crystal & system & functional & remark & result \\
\hline
bare (0001) face of cobalt & MoO2Cl2 adsorbed on a full inhibitor layer of (dimethylamino)trimethylsilane (bound by SiMe3(NMe2) → SiC5H14N* + ½ H2; 2.0 per nm²), less one molecule per cell,, in-plane cell area 1.47 nm² & transition-state theory on rev-vdW-DF2//r²SCAN+rVV10 & not checked against measurements; with estimated vibrations & Arrhenius activation energy of molecular desorption (400 °C) 2.36 eV; log10 of the rate constant of molecular desorption in s⁻¹ (250 °C) -5.6; log10 of the rate constant of molecular desorption in s⁻¹ (400 °C) -0.5; log10 of the rate constant of molecular desorption in s⁻¹ (550 °C) 2.7 \\
amorphous SiO2 with 4.1 OH per nm² & RuO4 adsorbed, 1.45 nm² cell & transition-state theory on HSE06-D3(BJ)//r²SCAN+rVV10 & not checked against measurements; one patch of a glass that a learned potential made; the slab has a lower form & Arrhenius activation energy of molecular desorption (250 °C) 0.58 eV; log10 of the rate constant of molecular desorption in s⁻¹ (150 °C) 8.2; log10 of the rate constant of molecular desorption in s⁻¹ (250 °C) 9.6; log10 of the rate constant of molecular desorption in s⁻¹ (350 °C) 10.5; log10 of the rate constant of molecular desorption in s⁻¹ (450 °C) 11.1 \\
a-Si3N4 with 4.3 NH2/nm² and 4.3 NH/nm² & bis(ethylbenzene)molybdenum adsorbed on a full inhibitor layer of acetylacetone (enol) (bound by Hacac + NH2* → C5H7O2* + NH3; 3.4 per nm²), less one molecule per cell,, in-plane cell area 1.16 nm² & transition-state theory on HSE06-D3(BJ)//r²SCAN+rVV10 & not checked against measurements; crowded by its periodic images; one patch of a glass that a learned potential made; the slab has a lower form; with estimated vibrations & Arrhenius activation energy of molecular desorption (250 °C) 0.78 eV; log10 of the rate constant of molecular desorption in s⁻¹ (150 °C) 9.2; log10 of the rate constant of molecular desorption in s⁻¹ (250 °C) 11.0; log10 of the rate constant of molecular desorption in s⁻¹ (350 °C) 12.2 \\
bare (110) face of molybdenum & MoO2Cl2 adsorbed on a full inhibitor layer of 2,2,6,6-tetramethyl-3,5-heptanedione (enol) (bound by Hthd → C11H19O2* + ½ H2; 1.3 per nm²), less one molecule per cell,, in-plane cell area 1.54 nm² & transition-state theory on rev-vdW-DF2//r²SCAN+rVV10 & not checked against measurements; with estimated vibrations & Arrhenius activation energy of molecular desorption (400 °C) 4.33 eV; log10 of the rate constant of molecular desorption in s⁻¹ (250 °C) -23.6; log10 of the rate constant of molecular desorption in s⁻¹ (400 °C) -14.3; log10 of the rate constant of molecular desorption in s⁻¹ (550 °C) -8.4 \\
hydroxylated ZrO2(-111) in the monoclinic phase, with 4.5 bridging OH/nm² & HfCl4 adsorbed on a full inhibitor layer of ethanol (bound by EtOH + OH* → C2H5O* + H2O; 4.5 per nm²), less one molecule per cell,, in-plane cell area 1.33 nm² & transition-state theory on HSE06-D3(BJ)//r²SCAN+rVV10 & not checked against measurements; with estimated vibrations & Arrhenius activation energy of molecular desorption (250 °C) 3.09 eV; log10 of the rate constant of molecular desorption in s⁻¹ (150 °C) -19.6; log10 of the rate constant of molecular desorption in s⁻¹ (250 °C) -12.5; log10 of the rate constant of molecular desorption in s⁻¹ (350 °C) -7.8 \\
a-Al2O3 (7.2 OH/nm²) & MoO2Cl2 adsorbed on a full inhibitor layer of methanethiol (bound by MeSH + OH* → CH3S* + H2O; 4.5 per nm²), in-plane cell area 1.11 nm² & transition-state theory on rev-vdW-DF2//r²SCAN+rVV10 & not checked against measurements; one patch of a glass that a learned potential made; the slab has a lower form; with estimated vibrations & Arrhenius activation energy of molecular desorption (400 °C) 0.84 eV; log10 of the rate constant of molecular desorption in s⁻¹ (250 °C) 9.2; log10 of the rate constant of molecular desorption in s⁻¹ (400 °C) 11.0; log10 of the rate constant of molecular desorption in s⁻¹ (550 °C) 12.1 \\
TiN(100) (clean surface) & MoF6 adsorbed on a full inhibitor layer of aniline (bound by aniline → C6H6N* + ½ H2; 4.5 per nm²), in-plane cell area 1.78 nm² & transition-state theory on rev-vdW-DF2//r²SCAN+rVV10 & not checked against measurements; it binds more strongly between the inhibitors; the adsorbed precursor is ionized, so this holds only at about one per cell; with estimated vibrations & Arrhenius activation energy of molecular desorption (400 °C) 0.76 eV; log10 of the rate constant of molecular desorption in s⁻¹ (250 °C) 8.0; log10 of the rate constant of molecular desorption in s⁻¹ (400 °C) 9.7; log10 of the rate constant of molecular desorption in s⁻¹ (550 °C) 10.7 \\
a-HfO2 (6.7 OH/nm²) & HfI4 adsorbed on a full inhibitor layer of bis(dimethylamino)dimethylsilane (bound by SiMe2(NMe2)2 + H* → SiC4H12N* + C2H7N; 1.7 per nm²), less one molecule per cell,, in-plane cell area 1.19 nm² & transition-state theory on ωB97M-V//r²SCAN+rVV10 & not checked against measurements; one patch of a glass that a learned potential made; with estimated vibrations & Arrhenius activation energy of molecular desorption (250 °C) 1.51 eV; log10 of the rate constant of molecular desorption in s⁻¹ (150 °C) 1.3; log10 of the rate constant of molecular desorption in s⁻¹ (250 °C) 4.7; log10 of the rate constant of molecular desorption in s⁻¹ (350 °C) 7.0 \\
amorphous Ta2O5 with 4.7 OH per nm² & tetrakis(dimethylamido)hafnium adsorbed on a full inhibitor layer of ethanol (bound by EtOH + OH* → C2H5O* + H2O; 4.7 per nm²), 1.27 nm² cell & transition-state theory on ωB97M-V//r²SCAN+rVV10 & not checked against measurements; one patch of a glass that a learned potential made; the slab has a lower form; with estimated vibrations & Arrhenius activation energy of molecular desorption (250 °C) 1.44 eV; log10 of the rate constant of molecular desorption in s⁻¹ (150 °C) 6.6; log10 of the rate constant of molecular desorption in s⁻¹ (250 °C) 9.9; log10 of the rate constant of molecular desorption in s⁻¹ (350 °C) 12.1 \\
bare W(110) & MoCl5 adsorbed on a full inhibitor layer of pentanenitrile (bound by BuCN → C5H8N* + ½ H2; 2.7 per nm²), less one molecule per cell,, 1.48 nm² cell & transition-state theory on optB88-vdW//r²SCAN+rVV10 & not checked against measurements; its electronic state is in doubt; with estimated vibrations & Arrhenius activation energy of molecular desorption (400 °C) 4.19 eV; log10 of the rate constant of molecular desorption in s⁻¹ (250 °C) -21.7; log10 of the rate constant of molecular desorption in s⁻¹ (400 °C) -12.7; log10 of the rate constant of molecular desorption in s⁻¹ (550 °C) -7.0 \\
Ge(100)-(2×1), with one H on each dimer atom & SiH4 adsorbed, 1.28 nm² cell & transition-state theory on rev-vdW-DF2//r²SCAN+rVV10 & not checked against measurements & Arrhenius activation energy of molecular desorption (250 °C) 0.08 eV; log10 of the rate constant of molecular desorption in s⁻¹ (150 °C) 12.8; log10 of the rate constant of molecular desorption in s⁻¹ (250 °C) 13.0; log10 of the rate constant of molecular desorption in s⁻¹ (450 °C) 13.2 \\
Cu2O(100) with bridging OH at an areal density of 5.6/nm², standing in for copper's native oxide & HfI4 adsorbed, in-plane cell area 1.43 nm² & transition-state theory on rev-vdW-DF2//r²SCAN+rVV10 & not checked against measurements; includes a rearrangement of the surface & Arrhenius activation energy of molecular desorption (250 °C) 1.48 eV; log10 of the rate constant of molecular desorption in s⁻¹ (150 °C) 0.2; log10 of the rate constant of molecular desorption in s⁻¹ (250 °C) 3.6; log10 of the rate constant of molecular desorption in s⁻¹ (350 °C) 5.9; log10 of the rate constant of molecular desorption in s⁻¹ (450 °C) 7.5 \\
bare (0001) face of ruthenium & MoCl5 adsorbed on a full inhibitor layer of pyridine (bound by pyridine → pyridine*; 2.5 per nm²), in-plane cell area 1.57 nm² & transition-state theory on rev-vdW-DF2//r²SCAN+rVV10 & not checked against measurements; with estimated vibrations & Arrhenius activation energy of molecular desorption (400 °C) 1.52 eV; log10 of the rate constant of molecular desorption in s⁻¹ (250 °C) 4.0; log10 of the rate constant of molecular desorption in s⁻¹ (400 °C) 7.2; log10 of the rate constant of molecular desorption in s⁻¹ (550 °C) 9.3 \\
bare Cu(111) & bis(ethylcyclopentadienyl)ruthenium adsorbed on a full inhibitor layer of HCOOH (bound by HCOOH → CHO2* + ½ H2; 6.7 per nm²), 1.48 nm² cell & transition-state theory on optB88-vdW//r²SCAN+rVV10 & not checked against measurements; with estimated vibrations & Arrhenius activation energy of molecular desorption (250 °C) 1.04 eV; log10 of the rate constant of molecular desorption in s⁻¹ (150 °C) 5.9; log10 of the rate constant of molecular desorption in s⁻¹ (250 °C) 8.3; log10 of the rate constant of molecular desorption in s⁻¹ (350 °C) 9.8 \\
a-TiO2 (4.1 OH/nm²) & H2 adsorbed on a full inhibitor layer of butanethiol (bound by BuSH + OH* → C4H9S* + H2O; 2.7 per nm²), in-plane cell area 1.46 nm² & transition-state theory on rev-vdW-DF2//r²SCAN+rVV10 & r2SCAN+rVV10 missed its lab check on layers' densities and losses; one patch of a glass that a learned potential made & Arrhenius activation energy of molecular desorption (250 °C) 0.03 eV; log10 of the rate constant of molecular desorption in s⁻¹ (150 °C) 12.5; log10 of the rate constant of molecular desorption in s⁻¹ (250 °C) 12.6; log10 of the rate constant of molecular desorption in s⁻¹ (350 °C) 12.6; log10 of the rate constant of molecular desorption in s⁻¹ (450 °C) 12.6 \\
amorphous Si2N2O surface terminated with 1.7 NH2, 3.4 OH and 3.4 NH groups per nm² & tetrakis(dimethylamido)hafnium adsorbed, in-plane cell area 1.18 nm² & transition-state theory on r²SCAN+rVV10 & not checked against measurements; crowded by its periodic images; one patch of a glass that a learned potential made; the adsorbed molecule has a nearly broken bond; the slab has a lower form & Arrhenius activation energy of molecular desorption (250 °C) 1.40 eV; log10 of the prefactor of molecular desorption in s⁻¹ (250 °C) 24.4; log10 of the rate constant of molecular desorption in s⁻¹ (150 °C) 7.7; log10 of the rate constant of molecular desorption in s⁻¹ (250 °C) 10.9; log10 of the rate constant of molecular desorption in s⁻¹ (350 °C) 13.0 \\